Computed values

When silver on the platinum site (site 2 of 4) in PdPt₉Ti₂ (space group P4/mmm, no. 123) (1 in 18) is calculated with HSE06, the DOS near EF (about ±0.4 eV) is 0.487 states/eV per atom.
We ran r²SCAN on arsenic on the silicon site (site 1 of 2) in Ag₄LaCaSi₄ (space group P4/mmm, no. 123) (1 in 16) and found that its DOS near EF (about ±0.4 eV) is 0.259 states/eV per atom.
When tungsten on the manganese site in orthorhombic Al₆Mn (1 in 4) is calculated with optB88-vdW, the DOS near EF (about ±0.4 eV) is 0.375 states/eV per atom.
When Cl substituting for C in Hf4GaGeC2 (space group P-6m2) (1 in 8) is calculated with BEEF-vdW, the DOS near EF (about ±0.4 eV) is 0.357 states/eV per atom.
We ran LDA on antimony on the bismuth site in Bi₃Zr₄ (space group I4̄3d, no. 220) (1 in 12) and found that its DOS near EF (about ±0.4 eV) is 0.818 states/eV per atom.
When a neutral cobalt-on-aluminum antisite (site 1 of 7) in Al₃Co (space group P1̄, no. 2) (32-atom cell) is calculated with PBEsol, the DOS near EF (about ±0.4 eV) is 0.414 states/eV per atom, the spin polarization P close to the Fermi level is -10.11 %, the net spin magnetic moment per cell is 0.768 μ_B and the maximum local spin moment is 0.649 μ_B.
When Ga₆HfSc (space group P4/mmm, no. 123) is calculated with r²SCAN+SOC, the DOS near EF (about ±0.4 eV) is 0.306 states/eV per atom.
When chromium on the manganese site in CoMnB₂ (space group Pmc2₁, no. 26) (12.5% Cr) is calculated with HSE06 (remark: doubtful: the cell isn't fully relaxed), the DOS near EF (about ±0.4 eV) is 0.164 states/eV per atom, the spin polarization P close to the Fermi level is 35.24 %, the net spin magnetic moment per cell is 38.51 μ_B and the maximum local spin moment is 3.555 μ_B.
We ran HSE06 on a neutral arsenic vacancy defect (site 1 of 2) in Y₈SiAs₄S₃ (space group R3̄m, no. 166) (32-atom cell) and found that its DOS near EF (about ±0.4 eV) is 0.255 states/eV per atom.
When Ga substituting for Al in tau-MnAl (space group P4/mmm) (1 in 16) is calculated with r²SCAN, the DOS near EF (about ±0.4 eV) is 0.519 states/eV per atom, the spin polarization P close to the Fermi level is -38.94 % and the maximum local spin moment is 2.824 μ_B.
When yttrium on the hafnium site (next to 12 Fe, 3 Hf and 1 Ta) in Fe₈TaZrHf₂ (space group P3m1, no. 156) (16.7% Y) is calculated with MVS, the DOS near EF (about ±0.4 eV) is 0.544 states/eV per atom, the spin polarization P close to the Fermi level is 16.17 %, the net spin magnetic moment per cell is 47.38 μ_B and the maximum local spin moment is 2.654 μ_B.
When Sc4AgAuHgAl (space group C2/m) is calculated with r²SCAN+D3(BJ), the DOS near EF (about ±0.4 eV) is 0.719 states/eV per atom.